* α-cristobalite SiO₂(101) slab bearing 4.9 single silanols (≡Si-OH) per square nanometer of surface, band of the O-H stretch of weakly hydrogen-bonded OH bonded to Si (one mode per cell) at the reacting site after the step O-SiMe3* + SiH2Cl2 → O-SiH2Cl* + SiMe3Cl (earlier: SiMe3(NMe2) binds at O-H and loses NMe2 as HNMe2), 1.6 nm² cell: GGA-PBEsol (remark: not checked against measurements; the product may have lower forms) surface-normal component of the infrared intensity per cell 110 km/mol